Simulation summary

r2SCAN gives HfNbTa6C4 (Cm) a mean distance from Nb to its 3 nearest neighbours of 2.186 Å and a mean distance from Hf to its 3 nearest neighbours of 2.252 Å.
r2SCAN predicts that AlNbTaMoC<sub>3</sub> (Pm) has a mean distance from Nb to its 3 nearest neighbours of 2.188 Å and a mean distance from Ta to its 3 nearest neighbours of 2.186 Å.